DFT results

compound; symmetry; case; method; result
Sr2Mn2O5; Pbam; double counting: following, kelvin: 600; r2SCAN+DMFT at 600 K, paramagnetic; "paramagnetic DMFT band gap 1.6 eV; maximum persistent local magnetic moment along one axis in the paramagnetic state (DMFT) 3.81 μB; largest single-axis instantaneous local moment from dynamical mean-field theory 3.91 μB"
Mg3Se2S; Cc; -; HSE06, of the electrons alone, at long wavelengths; "optical anisotropy Δn 0.001; optical index n 2.024"
Co2FeGa; Fm-3m; -; DFT-r2SCAN; "lowest of the three principal plasma energies 5.98 eV; second-largest principal plasma energy ħω_p as a fraction of the largest 1; solar absorptance αs (flat surface) 40 %; visible light transmittance of a film 10 nm thick 13 %; plasmonic FOM (−Re ε/Im ε) at 633 nm 0.00; reflectance at 633 nm 61 %"
alpha-ferric oxide; R-3c; -; derived from displacements and Berry phases for the dielectric response (r2SCAN+U); lowest polar phonon frequency 234 cm⁻¹
Y3S4; Cmmm; -; DFT-r2SCAN; "density 3.90 g/cm³; decomposition energy (negative if stable) 10 meV per atom; E_coh 5.83 eV per atom; density of states at the Fermi level 0.23 per eV per atom"
Lu3Ir7B2; R-3m; -; DFT-r2SCAN; ΔEf -0.79 eV per atom
GeTeS; P21/c; -; r2SCAN+D4; V/N 29.2 Å3/atom
ScPd2In4; P4/mmm; -; DFT-r2SCAN; "density 8.33 g/cm³; decomposition energy (negative if stable) 19 meV per atom; E_coh 3.69 eV per atom; density of states at the Fermi level 0.37 per eV per atom"
Cs3OsO4; I4/mmm; -; DFT-r2SCAN; "density 5.85 g/cm³; decomposition energy (negative if stable) -12 meV per atom; E_coh 4.19 eV per atom"
CaMg6MnO8; P4/mmm; -; r2SCAN+U; ΔEf -2.85 eV per atom
Cu3MgV4O14; P1; -; HSE06, on the structure from r2SCAN+U; ε_inf 3.85
La3GaO6; Cmc21; -; DFT-r2SCAN; optical dielectric constant calculated with r2SCAN 4.03
Cr3BO6; Pnma; (011) surface; DFT-r2SCAN; specific surface energy 1.74 J/m2
Ag2MgSiTe4; I-4; temperature: 300; DFT-r2SCAN; "phonon thermal conductivity κph in the direction where it is highest, from the Boltzmann equation with r2SCAN at room temperature 1.02 W/(m·K); κL (avg., isotopically pure, 300 K, r2SCAN-BTE) 1.02 W/(m·K); four-phonon scattering fraction for heat-carrying modes at room temperature from the Boltzmann transport equation with r2SCAN 23.1 %; Λ at κ_cum/κL = 0.5 (r2SCAN phonon BTE, 300 K) 54.9 nm; lattice thermal conductivity κa at room temperature from r2SCAN BTE calculations 1.00 W/(m·K); b-axis lattice thermal conductivity at room temperature from the Boltzmann transport equation with r2SCAN 1.00 W/(m·K)"
Sr3Cu4Sb4; C2/m; -; DFT-r2SCAN; theoretical band gap Eg 0.00 eV
TbAl3B4O12; R32; temperature: 300, mass of: Al, mass: 69.7; Boltzmann equation in PET-OMat, on a structure that the potential relaxed and DFT didn't, with Al's mass set to 69.7; "mean phonon thermal conductivity at room temperature from ML-potential Boltzmann transport with mass substitution on one element 7.49 W/(m·K); maximum directional κ_lat at room temperature from the phonon BTE with an ML potential and an artificial mass for one element 8.43 W/(m·K); lowest directional κL at room temperature from the phonon Boltzmann transport equation using a machine-learning interatomic potential, with one element's mass modified 7.02 W/(m·K); lattice thermal conductivity anisotropy ratio κ_max/κ_min at room temperature (BTE, machine-learned potential, one element's mass changed) 1.20; directionally averaged lattice thermal conductivity of the isotopically pure crystal at room temperature from the Boltzmann transport equation using a machine-learned interatomic potential, with a modified mass for one element 7.53 W/(m·K); average phonon linewidth-to-frequency ratio at room temperature from the Boltzmann transport equation using a machine-learned potential with the mass of one element altered 1.31 %"